Compound, Space group, Case, Theory, Remark, Result
bixbyite In2O3, Ia-3, "Mo on In's site next to a vacancy of In, on the In site with 6 O neighbours at a mean 2.18 Å and the In site with 6 O neighbours at a mean 2.19 Å, net spin 1 μB at charge +1 and 0 μB at charge 0", HISS, one charge is never the lowest (negative U); such values missed their lab check, vertical emission energy if radiative (electron capture at charge +1) 0.65 eV; vertical photoionization energy (electron release from charge 0) 3.23 eV
alpha-quartz SiO2, P3_221, "carbon–fluorine complex (C_Si–F_O), μ_tot(q = +1) = 0 μB, μ_tot(q = 0) = 1 μB, q = +1 in a metastable atomic configuration", HISS, it has rearranged away from the named sites; such values missed their lab check, vertical emission energy if radiative (electron capture at charge +1) 1.26 eV; vertical photoionization energy (electron release from charge 0) 6.03 eV; vertical emission energy if radiative (hole capture at charge 0) 2.94 eV; vertical photoionization energy (hole release from charge +1) 7.72 eV
hexagonal GeO2, -, "magnesium dopant on a germanium site, total magnetic moment 1 μB for q = +1 and 0 μB for q = 0", HSE, it has rearranged away from the named sites; the same atoms are lower as another defect; such energies were too low in their lab check, vertical emission energy if radiative (electron capture at charge +1) 2.51 eV; vertical photoionization energy (electron release from charge 0) 5.08 eV; vertical emission energy if radiative (hole capture at charge 0) 0.51 eV; vertical photoionization energy (hole release from charge +1) 3.07 eV
monoclinic ZrO2, -, "technetium dopant on a zirconium site, total magnetic moment 1 μB for q = +2 and 2 μB for q = +1", DD-r²SCAN, such values missed their lab check, vertical emission energy if radiative (electron capture at charge +2) 3.58 eV; vertical photoionization energy (electron release from charge +1) 5.58 eV
bixbyite Y2O3, -, "scandium dopant on an yttrium site, yttrium site having 6 oxygen neighbours, mean distance 2.28 Å, excess of spin-up over spin-down worth 1 μB at charge +1 and 0 μB at charge 0", DD-r²SCAN, such values missed their lab check, vertical emission energy if radiative (electron capture at charge +1) 4.37 eV
Si, -, "zinc–zinc complex (Zn_Si–Zn_Si), total magnetic moment 2 μB for q = 0 and 1 μB for q = -1", DD-r²SCAN, the spin is unsure; such values missed their lab check, vertical emission energy if radiative (electron capture at charge 0) 0.81 eV; vertical photoionization energy (electron release from charge -1) 0.90 eV; vertical emission energy if radiative (hole capture at charge -1) 0.25 eV; vertical photoionization energy (hole release from charge 0) 0.34 eV
monoclinic Ga2O3, -, "fluorine–vacancy complex (F_O–V_Ga), CN(Ga site) = 4 O at 1.84 Å on average, CN(O site) = 3 Ga at 1.91 Å on average, total moment 2 μ_B in the 0 charge state and 1 μ_B in the -1 charge state", HSE, the host also self-traps holes; such energies were too low in their lab check, vertical emission energy if radiative (hole capture at charge -1) 0.18 eV; vertical photoionization energy (hole release from charge 0) 2.71 eV
2H-WSe2, -, "rhenium dopant on a tungsten site, total magnetic moment 1 μB for q = 0 and 0 μB for q = -1", r²SCAN, one charge would lose its carrier to a band; such energies were too low in their lab check, vertical emission energy if radiative (hole capture at charge -1) 1.03 eV
3C-SiC, -, "magnesium dopant on a silicon site, total magnetic moment 1 μB for q = -1 and 0 μB for q = -2", DD-r²SCAN, such values missed their lab check, vertical emission energy if radiative (electron capture at charge -1) 0.73 eV; vertical photoionization energy (electron release from charge -2) 1.57 eV; vertical emission energy if radiative (hole capture at charge -2) 1.03 eV; vertical photoionization energy (hole release from charge -1) 1.88 eV
hexagonal La2O3, P-3m1, "Cu on La's site, net spin 1 μB at charge -1 and 0 μB at charge -2", HSE, it has rearranged away from the named sites; such energies were too low in their lab check, vertical emission energy if radiative (electron capture at charge -1) 0.65 eV; vertical photoionization energy (electron release from charge -2) 4.37 eV
HfZrO4, Pc, "Ge on Hf's site, net spin 1 μB at charge -1 and 0 μB at charge -2", DD-r²SCAN, one charge is never the lowest (negative U); such values missed their lab check, vertical emission energy if radiative (electron capture at charge -1) 0.94 eV; vertical photoionization energy (electron release from charge -2) 3.55 eV
AlN, -, "strontium dopant on an aluminum site, μ_tot(q = +2) = 3 μB, μ_tot(q = +1) = 2 μB, q = +1 in a metastable atomic configuration", HSE, the spin is unsure; such energies were too low in their lab check, vertical emission energy if radiative (electron capture at charge +2) 4.73 eV; vertical photoionization energy (hole release from charge +2) 0.86 eV
α-Al2O3, -, "lithium dopant on an aluminum site, total magnetic moment 0 μB for q = 0 and 1 μB for q = -1", r²SCAN, the spin is unsure; less sure for a partly filled level; such energies were too low in their lab check, vertical emission energy if radiative (electron capture at charge 0) 2.05 eV; vertical photoionization energy (hole release from charge 0) 5.10 eV
wurtzite GaN, P63mc, "Al on Ga's site next to P on N's site, net spin 1 μB at charge +1 and 0 μB at charge 0", DD-r²SCAN, the pair isn't bound at some charges; such values missed their lab check, vertical emission energy if radiative (electron capture at charge +1) 2.82 eV; vertical photoionization energy (hole release from charge +1) 0.87 eV
rutile TiO2, -, "osmium dopant on a titanium site, total magnetic moment 1 μB for q = -1 and 0 μB for q = -2", r²SCAN, the spin is unsure; depends on the cell's size; the host also self-traps holes; such energies were too low in their lab check, vertical emission energy if radiative (hole capture at charge -2) 1.71 eV
c-BAs, -, "hydrogen interstitial defect, μ_tot(q = 0) = 1 μB, μ_tot(q = -1) = 0 μB, q = 0 in a metastable atomic configuration", r²SCAN, such energies were too low in their lab check, vertical emission energy if radiative (electron capture at charge 0) 0.55 eV; vertical photoionization energy (hole release from charge 0) 0.83 eV